DFT results

We ran rev-vdW-DF2 on solid Cr(C17H23)2 (C17H23 has SMILES CC(C)(C)c1c[c-](C(C)(C)C)c2ccccc12) (molecular crystal, space group P21/c, 4 formula units per primitive cell) (remark: this method missed its lab check on differences between like compounds; this functional's sublimation energies depend on the pseudopotentials) and found that its magnitude of the static lattice energy (vibrations neglected) is 155.6 kJ/mol, its Δ_subH at 298 K (approximated by static Δ_subE − 2RT) is 150.6 kJ/mol, its energy cost of breaking up the lattice into free molecules without geometry relaxation is 160.8 kJ/mol and its ΔE_relax (isolated molecule, crystal geometry → optimized geometry) is -5.2 kJ/mol.

When solid Fe(C11H11ClSi) (C11H11ClSi has SMILES C[Si](Cl)(c1ccc[cH-]1)c1ccc[cH-]1) (molecular crystal, space group Cc, 2 formula units per primitive cell) is calculated with r2SCAN+rVV10//rev-vdW-DF2 (remark: the same calculation in rev-vdW-DF2 missed its lab check on differences between like compounds), the magnitude of the static lattice energy (vibrations neglected) is 101.4 kJ/mol and the ΔH_subl at T = 298 K is 96.4 kJ/mol.

When solid Hf(C17H29)(C7H7) (C17H29 has SMILES CC(C)(C)c1cc(C(C)(C)C)[c-](C(C)(C)C)c1, C7H7 has SMILES C1=CC=C[CH-]C=C1) (molecular crystal, space group P21/c, 4 formula units per primitive cell, hypothetical packing copied from the Zr analogue) is calculated with r2SCAN-D4//rev-vdW-DF2 (remark: the same calculation in rev-vdW-DF2 missed its lab check on differences between like compounds), the magnitude of the static lattice energy (vibrations neglected) is 113.0 kJ/mol, the Δ_subH at 298 K (approximated by static Δ_subE − 2RT) is 108.0 kJ/mol and the D4 dispersion contribution to the static sublimation energy is 81.2 kJ/mol.

When solid Cu(tmeda)(C6F12O3) (C6F12O3 has SMILES [O-]C(OC([O-])(C(F)(F)F)C(F)(F)F)(C(F)(F)F)C(F)(F)F) (molecular crystal, P1, Z = 2 (primitive cell)) is calculated with PBE0-D4//rev-vdW-DF2 (remark: the same calculation in rev-vdW-DF2 missed its lab check on differences between like compounds), the magnitude of the static lattice energy (vibrations neglected) is 128.0 kJ/mol, the Δ_subH at 298 K (approximated by static Δ_subE − 2RT) is 123.0 kJ/mol and the D4 dispersion contribution to the static sublimation energy is 93.8 kJ/mol.

We ran rev-vdW-DF2 on solid Li(hmds)(C5H13NO) (C5H13NO has SMILES COCCN(C)C) (ordered representation of a disordered molecular crystal, in space group P21/c, primitive cell containing 4 formula units) (remark: this method missed its lab check on differences between like compounds; this functional's sublimation energies depend on the pseudopotentials) and found that its magnitude of the static lattice energy (vibrations neglected) is 114.8 kJ/mol, its Δ_subH at 298 K (approximated by static Δ_subE − 2RT) is 109.9 kJ/mol, its energy cost of breaking up the lattice into free molecules without geometry relaxation is 122.1 kJ/mol and its ΔE_relax (isolated molecule, crystal geometry → optimized geometry) is -7.2 kJ/mol.

When the sublimation Er2(OtBu)2(C5H5)4(s) → Er2(OtBu)2(C5H5)4(g) (molecular solid, P21/c, 2 f.u. per primitive cell) is calculated with rev-vdW-DF2 (remark: this method missed its lab check on differences between like compounds; this functional's sublimation energies depend on the pseudopotentials), the magnitude of the static lattice energy (vibrations neglected) is 173.9 kJ/mol, the ΔH_subl at T = 298 K is 169.9 kJ/mol, the energy cost of breaking up the lattice into free molecules without geometry relaxation is 177.6 kJ/mol and the ΔE_relax (isolated molecule, crystal geometry → optimized geometry) is -3.6 kJ/mol.

When the sublimation 1/2 Mg2(C10H18N2P)4(s) → MgC20H36N4P2(g) (C10H18N2P has SMILES CC(C)(C)c1n[n-]c(C(C)(C)C)p1) (ordered representation of a disordered molecular crystal, in space group P21/c, primitive cell containing 2 formula units) is calculated with r2SCAN-D4//rev-vdW-DF2 (remark: the same calculation in rev-vdW-DF2 missed its lab check on differences between like compounds), the magnitude of the static lattice energy (vibrations neglected) is 208.5 kJ/mol and the Δ_subH at 298 K (approximated by static Δ_subE − 2RT) is 203.6 kJ/mol.

We ran r2SCAN+rVV10//rev-vdW-DF2 on solid Co(tmeda)(C4H14NSi2)2 (C4H14NSi2 has SMILES C[SiH](C)[N-][SiH](C)C) (molecular solid, P21/c, 4 f.u. per primitive cell) (remark: the same calculation in rev-vdW-DF2 missed its lab check on differences between like compounds) and found that its magnitude of the static lattice energy (vibrations neglected) is 141.1 kJ/mol and its Δ_subH at 298 K (approximated by static Δ_subE − 2RT) is 136.1 kJ/mol.